Computed values

At the HSE06 level, the Au_Hf defect in m-HfO2 (charge 0, spin 1/2, about C1 symmetry, nucleus: O with 3 Hf at 2.07 to 2.15 Å, 2.7 Å from the atom with the most spin) (remark: this charge is never the stable one) shows an isotropic ¹⁷O hyperfine coupling a of -3.04 MHz, an axial ¹⁷O hyperfine coupling b (A∥ = a + 2b) of -3.77 MHz, a quadrupole coupling eQVzz/h of ¹⁷O of 1.15 MHz, a field-gradient asymmetry η of 0.48, a net spin on the atom (in its Voronoi cell) of 0.019 electrons and a net s spin on the atom (in its PAW sphere) of 0.001 electrons. According to r2SCAN+rVV10//rev-vdW-DF2, the reaction Ru(CH3CH)Cp(CO)2* → RuCp(CO)2* + CH3CH* on Ru(10-15) (remark: the same calculation in rev-vdW-DF2 missed its lab check) has an activation barrier from the adsorbed reactant of 0.00 eV. At the optB88-vdW//r2SCAN+rVV10 level, the reaction MoCp2H2 → C10H11Mo* + H* (by C-H scission; MoCp2H2 = bis(cyclopentadienyl)dihydridomolybdenum) on clean molybdenum (110) surface (1.12 nm² cell) (remark: r2SCAN+rVV10 missed its lab check on barriers; the adsorbed molecule has a nearly broken bond) shows an activation barrier (from the adsorbed state) of 0.49 eV. According to LAK on r2SCAN geometries, an O atom (bonded to 1 In, 1 Ga and 1 Zn at 1.81 to 2.07 Å) in amorphous InGaZnO4 of low density (5.24 g/cm³) (defect-free, quenched sample 1) (remark: such values missed their lab check; a learned potential made the glass) has a quadrupole coupling C_Q of ¹⁷O of 4.37 MHz. According to r2SCAN+rVV10, gaseous InCl3 has a dimerisation energy (per dimer, negative if bound) of -1.41 eV. According to rev-vdW-DF2//r2SCAN+rVV10, the reaction Cu(CO)2* + 2 Cl* → Cu vacancy + CuCl2(CO)2(g) at a top Cu atom (originally bonded to 4 Cl) on CuCl2(001) (1.67 nm² cell) (remark: not checked against measurements; a lower magnetic state may exist; an electron also moves, which the equation doesn't show; its electronic state is in doubt) has a desorption energy of the etch product of 2.05 eV. At the ωB97M-V/SMD//B3LYP-D4 level, the aqueous cleavage of the Ge-O bond of Ge(OH)3-OSi(OH)3 (a cluster model of SiGe's oxide) by H3PO4 (3 further explicit waters, etchant at 1 mol/L, associative path) (remark: this method missed its lab check) shows a Gibbs energy of the product complex relative to the separated reactants (25 °C) of 12.4 kJ/mol. According to HSE06-D3(BJ)//r2SCAN+rVV10 with a CCSD(T) cluster correction, the etch step (*Si)SiH2Cl + H(g) → *Si• + SiH3Cl(g) (H• breaking the last Si-Si back bond) on Si(111) with one H on each top Si atom (1.15 nm² cell) (remark: not checked against measurements) has an adsorption energy before reaction (negative if bound) of 0.00 eV, a reaction energy (from the separated reactants to the separated products) of -0.88 eV, a reaction energy (from the separated reactants to the adsorbed products, before desorption) of -1.18 eV and a desorption energy of the gaseous product of 0.31 eV.